{"formula": "molybdenum silicide Mo3Si", "sg": "Pm-3n", "case": "vacancy-mediated Mn diffusion, on Mo's site, paired with a vacancy of Mo", "xc": "PBEsol on r2SCAN geometries", "remark": "not checked against measurements; an upper bound; activation energies built on it missed their lab check", "Em (3D) [eV]": 2.16, "highest saddle-point energy for solute jumps, relative to the most stable solute–vacancy pair [eV]": 1.90}
{"formula": "zircon (ZrSiO4)", "case": "migration of the H interstitial, path: the lowest for long-range travel, charge -1", "xc": "GGA-PBEsol", "remark": "not checked against measurements", "barrier height for migration [eV]": 0.39, "migration volume (positive if pressure raises the barrier) [Å3]": -1.1, "slope of migration energy vs. tensile biaxial strain in the (001) plane [meV/%]": -2, "strain sensitivity of the diffusion (migration) barrier, ∂Em/∂ε, uniaxial stress along [100], tension positive [meV/%]": -1}
{"formula": "MoC", "sg": "P-6m2", "case": "Re migration by the interstitial mechanism", "xc": "optB86b-vdW on r2SCAN geometries", "remark": "not checked against measurements", "migration barrier within the (001) plane [eV]": 2.54, "upper-bound activation energy for migration in three dimensions [eV]": 3.77, "dissolution energy of Re at the rate-limiting saddle point (reference: bulk rhenium) [eV]": 11.58, "relative energy of the true interstitial configuration, referenced to the most stable configuration with the atom on a host site [eV]": 0.22, "migration barrier for purely interstitial diffusion, without occupying a host lattice site [eV]": 2.32}
{"formula": "ZB InP", "case": "migration of the N interstitial, path: the lowest for long-range travel, charge +1", "xc": "r²SCAN", "remark": "a change of spin could lower the barrier", "barrier height for migration [eV]": 1.55}
{"formula": "tantalum carbide Ta2C", "sg": "P-3m1", "case": "migration of the Au interstitial", "xc": "optB86b-vdW on r2SCAN geometries", "remark": "not checked against measurements", "migration barrier within the (001) plane [eV]": 3.45, "upper-bound activation energy for migration in three dimensions [eV]": 4.65, "dissolution energy of Au at the rate-limiting saddle point (reference: bulk gold) [eV]": 10.06}
{"formula": "diffusion of the interstitial C along the Σ11 (113)[1-10] symmetric tilt grain boundary in L12 Al3Sc", "xc": "RPBE", "remark": "not checked against measurements", "migration energy along [1-10] [eV]": 0.95, "migration energy along [33-2] [eV]": 1.60, "lowest-direction migration energy relative to bulk [eV]": -0.80, "migration barrier in the easiest direction minus the bulk's, plus the segregation energy [eV]": -1.17}
{"formula": "Sc-Al compound ScAl", "sg": "Pm-3m", "case": "vacancy-mediated Li diffusion, on Al's site, paired with a vacancy of Al", "xc": "PBEsol on r2SCAN geometries", "remark": "not checked against measurements; the whole cell distorts, so it may depend on the cell's size; an upper bound; activation energies built on it missed their lab check", "Em (3D) [eV]": 2.71, "highest saddle-point energy for solute jumps, relative to the most stable solute–vacancy pair [eV]": 1.79}
{"formula": "niobium nitride Nb4N3", "sg": "I4/mmm", "case": "migration of the Ni interstitial", "xc": "RPBE on r2SCAN geometries", "remark": "not checked against measurements; a lower path may be missing", "migration barrier within the (001) plane [eV]": 3.38, "upper-bound activation energy for migration in three dimensions [eV]": 4.15, "dissolution energy of Ni at the rate-limiting saddle point (reference: bulk nickel) [eV]": 5.40}
{"formula": "Nb-Al compound NbAl3", "sg": "I4/mmm", "case": "vacancy-mediated Pd diffusion, on Al's site, paired with a vacancy of Al", "xc": "optB86b-vdW on r2SCAN geometries", "remark": "not checked against measurements; activation energies built on it missed their lab check", "migration barrier within the (001) plane [eV]": 1.87, "upper-bound activation energy for migration in three dimensions [eV]": 1.90, "highest saddle-point energy for solute jumps, relative to the most stable solute–vacancy pair [eV]": 1.87}
{"formula": "vanadium nitride VN", "sg": "P-6m2", "case": "vacancy-mediated Ni diffusion, on N's site, paired with a vacancy of N", "xc": "RPBE on r2SCAN geometries", "remark": "not checked against measurements; a lower path may be missing; activation energies built on it missed their lab check", "migration barrier within the (001) plane [eV]": 2.86, "highest saddle-point energy for solute jumps, relative to the most stable solute–vacancy pair [eV]": 2.86}
{"formula": "diffusion of the pair of substitutional Cl and a vacancy on Si sites along the (211) twin boundary in C11b MoSi2", "xc": "GGA-PBEsol", "remark": "not checked against measurements", "migration energy along [1-20] [eV]": 2.23, "migration energy along [21-5] [eV]": 2.23, "lowest-direction migration energy relative to bulk [eV]": 0.83}
{"formula": "Au-Al compound AuAl2", "sg": "Fm-3m", "case": "vacancy-mediated Co diffusion, on Al's site, paired with a vacancy of Al", "xc": "RPBE on r2SCAN geometries", "remark": "not checked against measurements; activation energies built on it missed their lab check", "Em (3D) [eV]": 1.16, "highest saddle-point energy for solute jumps, relative to the most stable solute–vacancy pair [eV]": 1.16}
{"formula": "cuprite Cu2O", "case": "migration of the S interstitial, path: the lowest for long-range travel, charge 0", "xc": "GGA-PBEsol", "remark": "an unconfirmed saddle; not checked against measurements", "barrier height for migration [eV]": 0.58}
{"formula": "TaC", "sg": "Fm-3m", "case": "Fe migration by the vacancy mechanism, on C's site, paired with a vacancy of C", "xc": "RPBE on r2SCAN geometries", "remark": "not checked against measurements; activation energies built on it missed their lab check", "Em (3D) [eV]": 2.14, "highest saddle-point energy for solute jumps, relative to the most stable solute–vacancy pair [eV]": 1.29}
{"formula": "Mo2C", "sg": "Pbcn", "case": "Ta migration by the interstitial mechanism, axes a < c < b", "xc": "PBEsol on r2SCAN geometries", "remark": "not checked against measurements", "Em (3D) [eV]": 1.84, "dissolution energy of Ta at the rate-limiting saddle point (reference: bulk tantalum) [eV]": 6.91, "relative energy of the true interstitial configuration, referenced to the most stable configuration with the atom on a host site [eV]": 0.82, "migration barrier for purely interstitial diffusion, without occupying a host lattice site [eV]": 1.05}
{"formula": "cubic Sc2O3", "sg": "Ia-3", "case": "migration of the K interstitial, path: the lowest for long-range travel, charge +1", "xc": "GGA-PBEsol", "remark": "not checked against measurements", "barrier height for migration [eV]": 1.84}
{"formula": "alpha-BeO", "case": "migration of the Br interstitial, path: the lowest for long-range travel within one plane, charge +1", "xc": "HSE", "remark": "not checked against measurements", "barrier height for migration [eV]": 2.25}
{"formula": "Hf", "sg": "P63/mmc", "case": "vacancy-mediated Os diffusion, on Hf's site, paired with a vacancy of Hf", "xc": "PBEsol on r2SCAN geometries", "remark": "not checked against measurements", "migration barrier within the (001) plane [eV]": 1.04, "upper-bound activation energy for migration in three dimensions [eV]": 1.16, "highest saddle-point energy for solute jumps, relative to the most stable solute–vacancy pair [eV]": 1.04, "vacancy–solute binding energy, positive for attraction [eV]": 0.20}
{"formula": "diffusion of the pair of substitutional S and a vacancy on Si sites along the coincidence interface of tetragonal WSi2(110) with Ti-terminated TiN(111)", "case": "matched at 4:9 surface cells, rotated by 0.2°, TiN strained by 1.2% and 0.4%", "xc": "r²SCAN", "remark": "this method missed its lab check; an idealized interface", "migration energy along [-111] [eV]": 3.54, "in-plane hopping barrier perpendicular to [-111] [eV]": 3.54, "lowest-direction migration energy relative to bulk [eV]": 2.26, "migration barrier in the easiest direction minus the bulk's, plus the segregation energy [eV]": 0.24}
{"formula": "Zr", "sg": "P63/mmc", "case": "vacancy-mediated K diffusion, on Zr's site, paired with a vacancy of Zr", "xc": "RPBE on r2SCAN geometries", "remark": "not checked against measurements", "Em (3D) [eV]": 0.97, "highest saddle-point energy for solute jumps, relative to the most stable solute–vacancy pair [eV]": 0.97, "vacancy–solute binding energy, positive for attraction [eV]": 0.62}
{"formula": "Ni-Al compound Ni2Al3", "sg": "P-3m1", "case": "vacancy-mediated Sn diffusion, starting from Sn on Ni's site and a vacancy of Ni, whose lowest pair has Sn moved to Al's site", "xc": "optB86b-vdW on r2SCAN geometries", "remark": "not checked against measurements; an upper bound; activation energies built on it missed their lab check", "migration barrier within the (001) plane [eV]": 2.48, "upper-bound activation energy for migration in three dimensions [eV]": 2.80, "highest saddle-point energy for solute jumps, relative to the most stable solute–vacancy pair [eV]": 1.93}
{"formula": "diffusion of the pair of substitutional S and a vacancy on Ni sites along the coincidence interface of NiAl(110) with Si-terminated 3C-SiC(111)", "case": "matched at 10:14 surface cells, rotated by 10.9°, SiC strained by 1.4% and -0.6%", "xc": "RPBE", "remark": "the same calculation in r2SCAN missed its lab check; an idealized interface", "migration energy along [001] [eV]": 3.10, "migration energy along [1-10] [eV]": 3.10, "lowest-direction migration energy relative to bulk [eV]": 0.63, "migration barrier in the easiest direction minus the bulk's, plus the segregation energy [eV]": -1.70}
{"formula": "Os", "sg": "P63/mmc", "case": "vacancy-mediated Cd diffusion, on Os's site, paired with a vacancy of Os", "xc": "PBEsol on r2SCAN geometries", "remark": "not checked against measurements", "migration barrier within the (001) plane [eV]": 3.27, "upper-bound activation energy for migration in three dimensions [eV]": 3.44, "highest saddle-point energy for solute jumps, relative to the most stable solute–vacancy pair [eV]": 1.28, "vacancy–solute binding energy, positive for attraction [eV]": 0.68}
{"formula": "tungsten silicide WSi2", "sg": "I4/mmm", "case": "vacancy-mediated Sc diffusion, on W's site, paired with a vacancy of W", "xc": "r²SCAN", "remark": "not checked against measurements; an upper bound; activation energies built on it missed their lab check", "migration barrier within the (001) plane [eV]": 6.89, "upper-bound activation energy for migration in three dimensions [eV]": 9.76, "highest saddle-point energy for solute jumps, relative to the most stable solute–vacancy pair [eV]": 3.94}